We ran r2SCAN+rVV10 on Sr2Sc2Bi2S [No. 139] and found that its unscreened plasma energy of free electrons is 2.28 eV, its least unscreened plasma energy over polarisations is 1.46 eV, its lowest plasmon is 13.00 eV, its sunlight absorbed by an opaque piece is 63 %, its daylight through a 10 nm film is 39 % and its width of hyperbolic range is 0.00 eV.
We ran r2SCAN+rVV10 on In2TeSe [No. 187] and found that its bulk over shear modulus is 1.75, its longitudinal sound speed is 2.83 km/s, its transverse sound speed is 1.61 km/s, its mean sound speed is 1.79 km/s, its Debye temperature is 167 K and its minimum lattice thermal conductivity is 0.33 W/(m K).
In experiments on Hf2InC (P63/mmc), the density is 11.57 g/cm³ (theoretical density from lattice parameters). We ran r²SCAN on Hf2InC [R3m] and found that its shear modulus is 97.5 GPa, its Young's modulus is 236 GPa, its Poisson ratio is 0.21, its density is 11.4 g/cm³, its hydrostatic bulk modulus is 136 GPa and its universal anisotropy index is 0.12.
We ran r²SCAN on MnFe [P4/nmm] and found that its unscreened plasma energy of free electrons is 2.87 eV, its lowest plasmon is 12.15 eV, its plasmonic quality −ε1/ε2 at 633 nm is 0.13, its sunlight absorbed by an opaque piece is 36 %, its daylight through a 10 nm film is 20 % and its width of hyperbolic range is 0.00 eV.